Simulation summary

When NaAsO3NH3 in P63 is calculated with r2SCAN, the volume per atom is 10.3 Å³/atom.